In2GaAlS6 (P-6m2), at 1.5 GPa | PBEsol | electron band mass 0.11 m0
cubic FeIn₄MnO₈ (F-43m, No. 216), +2% biaxial strain in the (001) plane, other dimensions held | PW91 (remark: not the ground state) | magnetization M 0.65 μB/atom